DFT results

Q: What does r2SCAN give for interstitial Pd in ZrC [Fm-3m] (remark: not checked against measurements; it pushes an atom of C off its site)?
A: The dissolution energy of Pd, referenced to bulk Pd is 5.92 eV.

Q: What does RPBE on r2SCAN geometries give for scandium at the silicon position in hexagonal titanium carbosilicide [P63/mmc, No. 194] (remark: not checked against measurements)?
A: The heat of solution of scandium (references: bulk Sc and bulk Si) is 1.49 eV.

Task: estimate the r2SCAN result for gold at the silicon position in orthorhombic zirconium disilicide [Cmcm, No. 63] (the lowest of the inequivalent sites, rich limits set by the pure elements or spontaneous vacancies, ignoring other compounds) (remark: not checked against measurements).
Answer: heat of solution of bulk gold at the Zr-rich limit -0.98 eV and heat of solution of bulk gold at the Si-rich limit -0.19 eV

Q: What does RPBE on rescaled r2SCAN geometries give for B trapped at a vacancy of W in WN [Pm-3m] (B next to 3 N, including the vacancy's formation, B taken from B2H6 with release of H2, removed W referred to the pure element) (remark: not checked against measurements)?
A: The E_sol (no ZPE) is 2.88 eV and the solution energy with zero-point vibrational energy (ZPVE) evaluated at the r2SCAN level is 2.60 eV.

Q: What does r2SCAN give for the bound I–vacancy pair, with the vacancy on the Ni site, in orthorhombic nickel monosilicide [Pnma, No. 62] (I next to 5 Ni and 4 Si, one Si atom moved from its own site to a site of Ni, including the vacancy's formation, I taken from HI with release of H2, removed Ni referred to the pure element) (remark: not checked against measurements)?
A: The E_sol (no ZPE) is 6.84 eV and the solution energy E_sol including zero-point energy is 6.86 eV.

Task: estimate the r2SCAN result for silicon at the gold position in cubic gold dialuminide [Fm-3m, No. 225] (rich limits set by the pure elements or spontaneous vacancies, ignoring other compounds) (remark: not checked against measurements).
Answer: heat of solution of bulk silicon at the Au-rich limit 1.39 eV and heat of solution of bulk silicon at the Al-rich limit -0.07 eV

Task: estimate the r2SCAN result for an extra Rh atom in amorphous sp²-bonded BN (charge +1, Fermi level at mid-gap, mean over cells' lowest sites) (remark: not checked against measurements; the glass is a bond-switching model; the guest binds to a flaw of the glass in some cells; the glass settled further in some cells).
Answer: E_sol (ref. bulk Rh) 1.73 eV and solution energy relative to a free Rh atom -3.68 eV

Q: What does PBEsol on r2SCAN geometries give for indium at the molybdenum position in cubic Mo3Al [Pm-3n, No. 223] (remark: not checked against measurements)?
A: The heat of solution of indium (references: bulk In and bulk Mo) is 2.35 eV.

Task: estimate the r2SCAN result for the bound S–vacancy pair, with the vacancy on the O site, in tetragonal ruthenia [P42/mnm, No. 136] (S next to 3 Ru and 1 O, including the vacancy's formation, S taken from H2S with release of H2, removed O referred to the pure element) (remark: not checked against measurements; run without spin, though r2SCAN would give the crystal moments).
Answer: E_sol (no ZPE) 3.16 eV and solution energy E_sol including zero-point energy 3.10 eV

Task: estimate the r2SCAN+rVV10 on r2SCAN geometries result for an extra Co atom in amorphous SiOₓ with x = 1.5 (charge +1, Fermi level at mid-gap, mean over cells' lowest sites) (remark: not checked against measurements; the glass is a bond-switching model).
Answer: E_sol (ref. bulk Co) 2.67 eV and solution energy relative to a free Co atom -2.22 eV

Task: estimate the r2SCAN result for the bound B–vacancy pair, with the vacancy on the Co site, in cubic cobalt disilicide [Fm-3m, No. 225] (B next to 8 Si, including the vacancy's formation, B taken from α-rhombohedral B, removed Co referred to the pure element) (remark: not checked against measurements).
Answer: E_sol (no ZPE) 1.40 eV

Q: What does PBEsol on rescaled r2SCAN geometries give for carbon in an interstitial position in cubic trimolybdenum silicide [Pm-3n, No. 223] (most stable site, C next to 1 Si and 1 Mo, C taken from diamond) (remark: not checked against measurements)?
A: The E_sol (no ZPE) is 3.58 eV.

Q: What does RPBE on rescaled r2SCAN geometries give for boron in an interstitial position in hexagonal pentatitanium trisilicide [P63/mcm, No. 193] (most stable site, B next to 6 Ti, B taken from α-rhombohedral B) (remark: not checked against measurements)?
A: The E_sol (no ZPE) is -1.00 eV.

Q: What does r2SCAN on r2SCAN+rVV10 geometries give for one CO molecule in a-GeSe2 (at one cell's lowest site, centred 3.29 Å from the nearest atom of the undisturbed glass, closest contact C to Se 3.41 Å) (remark: not checked against measurements; a learned potential made the glass)?
A: The ΔE_sol (free gas → dissolved state, negative if exothermic) is -0.03 eV.

Q: What does r2SCAN give for titanium in an interstitial position in cubic hafnium(IV) carbide [Fm-3m, No. 225] (remark: not checked against measurements)?
A: The dissolution energy of Ti, referenced to bulk Ti is 7.03 eV.

Task: estimate the PBEsol on r2SCAN geometries result for an extra Ru atom in amorphous TiSi2O6 (charge 0, mean over cells' lowest sites) (remark: not checked against measurements; a learned potential made the glass; this method may prefer other sites).
Answer: E_sol (ref. bulk Ru) 3.81 eV and solution energy relative to a free Ru atom -3.96 eV

Task: estimate the optB86b-vdW on r2SCAN geometries result for iron at the nitrogen position in cubic zirconium(III) nitride [Fm-3m, No. 225] (remark: not checked against measurements).
Answer: dissolution energy of Fe with bulk Fe and N2 as reference states 6.03 eV

Q: What does r2SCAN give for yttrium at the titanium position in tetragonal titanium trialuminide [I4/mmm, No. 139] (rich limits set by the pure elements or spontaneous vacancies, ignoring other compounds) (remark: not checked against measurements)?
A: The heat of solution of bulk yttrium at the Ti-rich limit is 1.23 eV and the heat of solution of bulk yttrium at the Al-rich limit is -0.52 eV.

Task: estimate the r2SCAN result for interstitial Ti in amorphous Ir45Ta55 (relaxed from the largest voids, mean over sites) (remark: not checked against measurements; a learned potential made the glass).
Answer: E_sol (ref. bulk Ti) -0.15 eV and dissolution energy at the saddle point of the lowest-barrier hop, relative to bulk Ti 1.40 eV

Q: What does RPBE on r2SCAN geometries give for a substitutional beryllium atom in cubic columbium [Im-3m, No. 229] (remark: not checked against measurements)?
A: The dissolution energy of Be, referenced to bulk Be is 0.62 eV.

Q: What does HSE06 on r2SCAN geometries give for densified a-SiO2 with one extra In atom (charge +2, Fermi level at mid-gap, mean over cells' lowest sites) (remark: not checked against measurements; the glass is a bond-switching model)?
A: The solution energy relative to a free In atom is 0.88 eV.

Q: What does r2SCAN+rVV10 on rescaled r2SCAN geometries give for the bound Br–vacancy pair, with the vacancy on the Ni site, in cubic trinickel silicide [Pm-3m, No. 221] (Br next to 11 Ni and 1 Si, one Si atom moved from its own site to a site of Ni, including the vacancy's formation, Br taken from HBr with release of H2, removed Ni referred to the pure element) (remark: not checked against measurements)?
A: The E_sol (no ZPE) is 5.18 eV and the solution energy with zero-point vibrational energy (ZPVE) evaluated at the r2SCAN level is 5.18 eV.

Task: estimate the optB86b-vdW on r2SCAN geometries result for scandium at the rhodium position in orthorhombic rhodium monosilicide [Pnma, No. 62] (rich limits set by the pure elements or spontaneous vacancies, ignoring other compounds) (remark: not checked against measurements).
Answer: heat of solution of bulk scandium at the Rh-rich limit 1.03 eV and heat of solution of bulk scandium at the Si-rich limit -0.53 eV

Task: estimate the r2SCAN result for F trapped at a vacancy of Ti in Ti2CN [I41/amd] (F next to 5 Ti and 1 C, host C displaced off the lattice sites, including the vacancy's formation, F taken from HF with release of H2, removed Ti referred to the pure element) (remark: not checked against measurements).
Answer: E_sol (no ZPE) 5.54 eV and solution energy E_sol including zero-point energy 5.48 eV

Task: estimate the RPBE on r2SCAN geometries result for cadmium at the silicon position in orthorhombic titanium disilicide [Cmcm, No. 63] (the lowest of the inequivalent sites) (remark: not checked against measurements).
Answer: heat of solution of cadmium (references: bulk Cd and bulk Si) 1.31 eV

Task: estimate the r2SCAN+rVV10 on rescaled r2SCAN geometries result for interstitial Ar in Al [Fm-3m] (most stable site, Ar takes a site of Al and pushes that atom out, Ar next to 15 Al, host Al displaced off the lattice sites, Ar taken from Ar gas) (remark: not checked against measurements; the small cell strains the interstitial, raising its energy).
Answer: E_sol (no ZPE) 8.29 eV and solution energy with zero-point vibrational energy (ZPVE) evaluated at the r2SCAN level 8.32 eV

Q: What does RPBE on r2SCAN geometries give for rhenium at the nickel position in trigonal Ni2Al3 [P-3m1, No. 164] (remark: not checked against measurements)?
A: The heat of solution of rhenium (references: bulk Re and bulk Ni) is 2.17 eV.

Task: estimate the PBEsol on r2SCAN geometries result for Li on Ta's site in Ta4N5 [I4/m] (rich limits set by the pure elements or spontaneous vacancies, ignoring other compounds) (remark: not checked against measurements).
Answer: heat of solution of bulk lithium at the Ta-rich limit 0.76 eV and heat of solution of bulk lithium at the N-rich limit -2.07 eV

Q: What does RPBE on r2SCAN geometries give for lanthanum at the nickel position in cubic nickel disilicide [Fm-3m, No. 225] (rich limits set by the pure elements or spontaneous vacancies, ignoring other compounds) (remark: not checked against measurements)?
A: The heat of solution of bulk lanthanum at the Ni-rich limit is 5.02 eV and the heat of solution of bulk lanthanum at the Si-rich limit is 4.08 eV.

Task: estimate the optB86b-vdW on r2SCAN geometries result for Ge on Al's site in PtAl2 [Fm-3m] (rich limits set by the pure elements or spontaneous vacancies, ignoring other compounds) (remark: not checked against measurements).
Answer: heat of solution of bulk germanium at the Pt-rich limit -0.59 eV and heat of solution of bulk germanium at the Al-rich limit 0.73 eV

Q: What does r2SCAN give for interstitial Ni in amorphous MgAl2O4 (charge +3, Fermi level at mid-gap, mean over cells' lowest sites) (remark: not checked against measurements; a learned potential made the glass; charge or spin leaves the guest in some cells)?
A: The E_sol (ref. bulk Ni) is 4.67 eV and the solution energy relative to a free Ni atom is 0.08 eV.

Task: estimate the r2SCAN result for Br trapped at a vacancy of Rh in RhAl [Pm-3m] (Br next to 8 Al and 6 Rh, including the vacancy's formation, Br taken from Br2 gas, removed Rh referred to the pure element) (remark: not checked against measurements).
Answer: E_sol (no ZPE) 6.20 eV and solution energy E_sol including zero-point energy 6.21 eV